At the r2SCAN level, Nb_Mo (site 2 of 2) in TiMoC in R3m (1 out of 8) shows a near-Fermi-level density of states (DOS, window half-width ≈ 0.4 eV) of 0.727 states/eV per atom.
At the N12 level, Li_Pd in Sr2PdSn3 in Fmmm (1 out of 4) shows a near-Fermi-level density of states (DOS, window half-width ≈ 0.4 eV) of 0.452 states/eV per atom.